Calculations on a 6-atom Pd cluster on the bare TiN(100) surface (most stable three-dimensional or standing geometry) with r2SCAN+rVV10 yield a shortest Pd-Pd distance within the cluster of 2.63 Å, a shortest distance to a surface N atom of 2.05 Å, a net Bader charge on the cluster of -1.13 e, a net Hirshfeld spin moment on the cluster of 0.0 μB and an adhesion energy against the free cluster frozen in this shape (positive if bound) of 10.41 eV.

Calculations on 4-atom palladium cluster on the (0001) surface of cobalt (most stable three-dimensional or standing geometry) with RPBE yield a shortest Pd-Pd distance within the cluster of 2.67 Å, a shortest distance to a surface Co atom of 2.50 Å, a net Bader charge on the cluster of -0.62 e, a net Hirshfeld spin moment on the cluster of 1.4 μB and an adhesion energy against the free cluster frozen in this shape (positive if bound) of 5.57 eV.

With r2SCAN+rVV10, we obtain for a 5-atom Pd cluster on Cu(111) (lowest flat-lying form) a shortest Pd-Pd distance within the cluster of 2.69 Å, a shortest distance to a surface Cu atom of 2.44 Å, a net Bader charge on the cluster of -0.84 e, a net Hirshfeld spin moment on the cluster of 0.0 μB and an adhesion energy against the free cluster frozen in this shape (positive if bound) of 11.84 eV.

With r2SCAN+rVV10, we obtain for an Pd_3 cluster adsorbed on the α-cristobalite SiO2(101) surface at a coverage of 4.9 single silanols/nm² (minimum-energy surface-parallel geometry) (remark: the flat form isn't level) a shortest Pd-Pd distance within the cluster of 2.45 Å, a shortest distance to a surface H atom of 2.20 Å, a net Bader charge on the cluster of 0.06 e, a net Hirshfeld spin moment on the cluster of 0.1 μB and an adhesion energy against the free cluster frozen in this shape (positive if bound) of 1.65 eV.

Calculations on a 4-atom Pd cluster adsorbed on Si(111) whose top Si atoms each carry one CH3 (most stable three-dimensional or standing geometry) with r2SCAN+rVV10 yield a shortest Pd-Pd distance within the cluster of 2.53 Å, a shortest distance to a surface H atom of 2.06 Å, a net Bader charge on the cluster of -0.02 e, a net Hirshfeld spin moment on the cluster of 2.1 μB and an adhesion energy against the free cluster frozen in this shape (positive if bound) of 1.27 eV.

Calculations on a 5-atom Pd cluster on Ru(0001) (lowest flat-lying form) with r2SCAN+rVV10 yield a shortest Pd-Pd distance within the cluster of 2.73 Å, a shortest distance to a surface Ru atom of 2.61 Å, a net Bader charge on the cluster of -0.74 e, a net Hirshfeld spin moment on the cluster of 0.0 μB and an adhesion energy against the free cluster frozen in this shape (positive if bound) of 14.23 eV.

Calculations on Pd_6 cluster supported on a WSe2 monolayer (minimum-energy surface-parallel geometry) with r2SCAN+rVV10 yield a shortest Pd-Pd distance within the cluster of 2.74 Å, a shortest distance to a surface Se atom of 2.39 Å, a net Bader charge on the cluster of -0.08 e, a net Hirshfeld spin moment on the cluster of 0.0 μB and an adhesion energy against the free cluster frozen in this shape (positive if bound) of 6.46 eV.

Calculations on Pd_6 cluster on the clean W-terminated WC(0001) surface (minimum-energy surface-parallel geometry) with r2SCAN+rVV10 yield a shortest Pd-Pd distance within the cluster of 2.86 Å, a shortest distance to a surface W atom of 2.59 Å, a net Bader charge on the cluster of -2.89 e, a net Hirshfeld spin moment on the cluster of 0.0 μB and an adhesion energy against the free cluster frozen in this shape (positive if bound) of 21.42 eV.

With r2SCAN+rVV10, we obtain for a 6-atom Pd cluster on bare monoclinic HfO2(-111) (lowest flat-lying form) a shortest Pd-Pd distance within the cluster of 2.48 Å, a shortest distance to a surface O atom of 2.07 Å, a net Bader charge on the cluster of -0.05 e, a net Hirshfeld spin moment on the cluster of 0.0 μB and an adhesion energy against the free cluster frozen in this shape (positive if bound) of 7.33 eV.